With PET-OMAD-S (machine-learned potential), we obtain for tetragonal RuAl2 (No. 139) (ε_[001] = +1.5%, uniaxial) a lowest Γ-point phonon frequency excluding acoustic modes (imaginary reported as negative) of 228.8 cm⁻¹.
Calculations on tetragonal MgHgTe2 (No. 115) (+1% (001) biaxial strain) with BLYP yield a lowest Γ-point phonon frequency excluding acoustic modes (imaginary reported as negative) of 29.81 cm⁻¹.
Calculations on Li2CdSnBr6 (R3) with r2SCAN meta-GGA yield a lowest Γ-point phonon frequency excluding acoustic modes (imaginary reported as negative) of 50.82 cm⁻¹, a mean clamped-ion dielectric constant of 4.246 and a directionally averaged long-wavelength refractive index of 2.061.
Calculations on orthorhombic Al5N2P2As (No. 44) with DFT (PBEsol) yield a lowest Γ-point phonon frequency excluding acoustic modes (imaginary reported as negative) of 82.51 cm⁻¹, a mean clamped-ion dielectric constant of 8.175 and a directionally averaged long-wavelength refractive index of 2.859.